{"formula": "monoclinic Mg2TaN3", "sg": "C2/c, #15", "xc": "r2SCAN meta-GGA", "ΔE_f [eV/atom]": -1.3}
{"formula": "tetragonal MgZr2Pt", "sg": "P4mm, #99", "xc": "PET-OMAD-S (machine-learned potential)", "ΔE_f [eV/atom]": -0.5}
{"formula": "tetragonal SmCo2B2", "sg": "I4/mmm, #139", "xc": "PET-OMat-S (machine-learned potential)", "ΔE_f [eV/atom]": -0.5}
{"formula": "tetragonal Zr2TiGa2", "sg": "P4/mbm, #127", "xc": "HSE06 hybrid DFT", "remark": "doubtful: it includes the strain energy of another functional's geometry", "ΔE_f [eV/atom]": -0.6}